* Ba<sub>3</sub>SnS<sub>4</sub>O [R3m]: HSE06 formation energy -1.82 eV per atom
* KIrSe<sub>2</sub> [R3m]: r2SCAN formation energy -0.76 eV per atom
* La3NOS2 [C2/m], +2.25% shear strain between [100] and [010]: LDA theoretical band gap 1.85 eV
* Nb<sub>2</sub>PtAl<sub>3</sub> [Cmmm], (001) plane strained biaxially by -1%: WC theoretical band gap 0.00 eV
* Hg<sub>2</sub>Zn<sub>3</sub>S<sub>3</sub>Se<sub>2</sub> [R3m]: r2SCAN volume 23.2 Å³ per atom
* Na<sub>4</sub>Be<sub>4</sub>AsP<sub>3</sub> [I4mm]: PBEsol bulk modulus 51 GPa
* PtNiCu<sub>2</sub> [I-4m2]: PBEsol transverse speed of sound in a polycrystal 2.309 km/s, elastic Debye temperature 336.8 K
* Zn<sub>5</sub>S<sub>3</sub>SeTe [R3m], ε<sub>biax</sub> = +3% in the (10-10) plane, all other strains zero: HSE06 theoretical smallest direct gap 0.834 eV, energy relative to the unstrained cell 18.05 meV/atom, mean in-plane stress, positive in tension 4.048 GPa